CuAu-ordered silver indium diselenide (P$\bar{4}$m2, no. 115) was studied in r2SCAN+rVV10, where its lowest zone-center optical phonon frequency (negative if imaginary) equals 20.55 cm^-1.
Within r²SCAN, trigonal magnesium germanium nitride (P3m1, no. 156) is found to have a lowest zone-center optical phonon frequency (negative if imaginary) of 166.0 cm^-1.